First-principles data

compound, case, functional, remark, smallest-magnitude principal value of the ⁹¹Zr hyperfine tensor [MHz], zirconium-91 principal hyperfine coupling (intermediate in magnitude) [MHz], A(⁹¹Zr) principal value (largest in magnitude) [MHz]
monoclinic zirconium dioxide, "S dopant on an O site (SO), charge +1, spin 1/2, on the O site with 3 Zr at a mean 2.09 Å, about C1 symmetry, nucleus: Zr with 6 O at 2.07 to 2.20 Å and 1 S at 2.47 Å, 2.47 Å from the atom with the most spin", HSE, this charge is never the stable one; the isotropic part is numerically unsure by about 3 MHz; the isotropic part lacks core polarization, 8.75, 9.08, 10.8